Compound	Symmetry	Theory	Formation energy [eV per atom]
trigonal ordered MgS$_{0.5}$Se$_{0.25}$Te$_{0.25}$	P3m1	PBEsol	-1.18
Zr2N2O	Cc	r2SCAN	-2.38
trigonal ordered In$_{0.5}$Ga$_{0.5}$Sb	P3m1	LDA	-0.10
AlBSb2	R3m	LDA	0.29